Calculated properties

compound	space group	system	functional	remark	result
BaLa5Te8	#82	-	DFT (PBEsol)	-	ΔH_f -1.65 eV atom⁻¹
Cs8Cu16V7MoSe32	#1	-	r2SCAN+rVV10	the magnetic order is undecided	magnetization M 0.02 μB per atom
Sr3MnN3	#176	neutral nitrogen vacancy, in the nitrogen-rich limit	DFT (r2SCAN)	-	formation energy 2.69 eV
1T-NbS2	P-3m1	-	DFT (r2SCAN)	-	magnetization M 0.00 μB per atom